DFT results

vdW-DF3-opt2 gives a germanium-on-gallium substitution in hexagonal Ti6Ga2P (P-62m) (1 in 6) a substitutional energy of -0.90 eV.
BEEF-vdW predicts that an iodine-on-tellurium substitution in tetragonal Zr3Te2 (I4/mmm) (1 in 10) has a substitutional energy of 0.45 eV.
MS0 gives a lead-on-thallium substitution (site 1 of 2) in rhombohedral RbScTl2I6 (R3) (1 in 6) (remark: doubtful: it includes the strain energy of another functional's geometry) a substitutional energy of 1.41 eV.
r²SCAN gives a molybdenum-on-niobium substitution in WC-type niobium nitride (1 in 18) a substitutional energy of 1.43 eV.